Calculated properties

According to DFT-PBEsol, AlNi3 (Pm-3m) (L1_2 structure, uniaxial tension along [111], all other stress components relaxed) (remark: past the first instability in PBEsol) has a transverse strain (perpendicular to the load and to [1-10], at 12.5% tensile strain) of -1.8 %, a transverse strain (perpendicular to the load and to [1-10], at 15% tensile strain) of -2.0 %, a transverse strain (perpendicular to the load and to [1-10], at 17.5% tensile strain) of -2.3 %, a transverse strain (perpendicular to the load and to [1-10], at 20% tensile strain) of -2.5 %, a transverse strain (perpendicular to the load and to [1-10], at 22.5% tensile strain) of -2.6 % and a transverse strain (perpendicular to the load and to [1-10], at 25% tensile strain) of -2.7 %.
At the DFT (r2SCAN) level, CdS (P63mc) (wurtzite structure, in tension along [2-1-10], other stresses relaxed) shows a transverse strain (along [0001], at 15% tensile strain) of -4.6 %, a transverse strain (along [0001], at 15.6% tensile strain) of -4.8 %, a transverse strain (along [0001], at 16.2% tensile strain) of -5.0 %, a transverse strain (along [0001], at 17.5% tensile strain) of -5.5 %, a transverse strain (along [0001], at 19.1% tensile strain) of -6.1 % and a transverse strain (along [0001], at 19.5% tensile strain) of -6.3 %.
At the r2SCAN+rVV10 level, SnS2 (P-3m1) (1T, tensile strain along [2-1-10] with all other stresses allowed to relax) shows a transverse strain (perpendicular to the load and to [01-10], at 1% tensile strain) of -0.3 %, a transverse strain (perpendicular to the load and to [01-10], at 2.5% tensile strain) of -0.8 %, a transverse strain (perpendicular to the load and to [01-10], at 5% tensile strain) of -1.8 %, a transverse strain (perpendicular to the load and to [01-10], at 7.5% tensile strain) of -2.7 %, a transverse strain (perpendicular to the load and to [01-10], at 10% tensile strain) of -3.7 % and a transverse strain (perpendicular to the load and to [01-10], at 12.5% tensile strain) of -4.4 %.
According to DFT (r2SCAN), AlAs (F-43m) (tensile axis [100], superimposed isotropic tension held at 2 GPa, remaining stresses relaxed, with the hydrostatically expanded crystal as the stress and strain reference) has a transverse strain (along [010], at 1% tensile strain) of -0.3 %, a transverse strain (along [010], at 2.5% tensile strain) of -0.7 %, a transverse strain (along [010], at 5% tensile strain) of -1.4 %, a transverse strain (along [010], at 7.5% tensile strain) of -1.9 %, a transverse strain (along [010], at 10% tensile strain) of -2.5 % and a transverse strain (along [010], at 12.5% tensile strain) of -2.8 %.
At the DFT (r2SCAN) level, HfC (Fm-3m) (tensile loading in the [111] direction, uniaxial stress state) (remark: past the first instability in r2SCAN) shows a transverse strain (perpendicular to the load and to [1-10], at 17.5% tensile strain) of -2.3 %, a transverse strain (perpendicular to the load and to [1-10], at 20% tensile strain) of -2.6 %, a transverse strain (perpendicular to the load and to [1-10], at 22.5% tensile strain) of -2.9 %, a transverse strain (perpendicular to the load and to [1-10], at 25% tensile strain) of -3.2 %, a transverse strain (perpendicular to the load and to [1-10], at 27.5% tensile strain) of -3.4 % and a transverse strain (perpendicular to the load and to [1-10], at 30% tensile strain) of -3.7 %.
At the DFT (r2SCAN) level, TaC (Fm-3m) (tensile loading in the [111] direction, uniaxial stress state) shows a transverse strain (along [1-10], at 1% tensile strain) of -0.3 %, a transverse strain (along [1-10], at 2.5% tensile strain) of -0.6 %, a transverse strain (along [1-10], at 5% tensile strain) of -1.2 %, a transverse strain (along [1-10], at 7.5% tensile strain) of -1.7 % and a transverse strain (along [1-10], at 10% tensile strain) of -2.2 %.
According to DFT (r2SCAN), AlTi (P4/mmm) (L1₀, uniaxial tension along [101], other stresses relaxed) (remark: run without spin, though a magnetic state lies lower at the highest stress) has a transverse strain (along [010], at 1% tensile strain) of -0.5 %, a transverse strain (along [010], at 2.5% tensile strain) of -1.4 %, a transverse strain (along [010], at 5% tensile strain) of -3.2 %, a transverse strain (along [010], at 7.5% tensile strain) of -4.8 %, a transverse strain (along [010], at 10% tensile strain) of -6.3 % and a transverse strain (along [010], at 12.5% tensile strain) of -8.0 %.
At the DFT (r2SCAN) level, Pd2Si (P-62m) (Fe2P-type structure, in tension along [0001], other stresses relaxed) (remark: past the first instability in r2SCAN) shows a transverse strain (along [2-1-10], at 42.5% tensile strain) of -8.2 %, a transverse strain (along [2-1-10], at 45% tensile strain) of -8.4 %, a transverse strain (along [2-1-10], at 47.5% tensile strain) of -8.5 % and a transverse strain (along [2-1-10], at 50% tensile strain) of -8.7 %.
At the DFT (r2SCAN) level, Pt2Si (I4/mmm) (tensile loading in the [001] direction, uniaxial stress state) shows a transverse strain (along [100], at 15% tensile strain) of -3.6 %.
According to DFT (r2SCAN), SnO2 (P4_2/mnm) (rutile type, tensile loading in the [110] direction, transverse and shear stresses relaxed) has a transverse strain (along [001], at 1% tensile strain) of -0.4 %, a transverse strain (along [001], at 2.5% tensile strain) of -0.9 %, a transverse strain (along [001], at 5% tensile strain) of -1.6 % and a transverse strain (along [001], at 7.5% tensile strain) of -2.2 %.
At the DFT (r2SCAN) level, GaSb (F-43m) (tensile loading in the [211] direction, uniaxial stress state) shows a transverse strain (along [01-1], at 1% tensile strain) of -0.3 %, a transverse strain (along [01-1], at 2.5% tensile strain) of -0.7 %, a transverse strain (along [01-1], at 5% tensile strain) of -1.2 %, a transverse strain (along [01-1], at 7.5% tensile strain) of -1.6 %, a transverse strain (along [01-1], at 10% tensile strain) of -1.9 % and a transverse strain (along [01-1], at 12.5% tensile strain) of -2.2 %.
According to r2SCAN+rVV10, WS2 (P6_3/mmc) (polytype 2H, tensile axis [2-1-10], other σij = 0) (remark: the structure may change to another form before the highest stress) has a transverse strain (along [0001], at 17.2% tensile strain) of -4.6 %, a transverse strain (along [0001], at 17.5% tensile strain) of -5.0 %, a transverse strain (along [0001], at 17.8% tensile strain) of -4.9 %, a transverse strain (along [0001], at 18.1% tensile strain) of -4.9 %, a transverse strain (along [0001], at 18.8% tensile strain) of -4.9 % and a transverse strain (along [0001], at 19.4% tensile strain) of -5.0 %.